DFT results

TlTbP2Se6 (space group P21); HSE06+D3; volume: 24.7 Å³ per atom
Rh2I5Cl (space group Cc); r2SCAN+rVV10; volume: 31.0 Å³ per atom
tetragonal Li3Mn2Cu2P3 (space group No. 107); DFT (r2SCAN); volume: 14.1 Å³ per atom
orthorhombic LiRh2OsO6 (space group No. 31); DFT (r2SCAN); volume: 10.5 Å³ per atom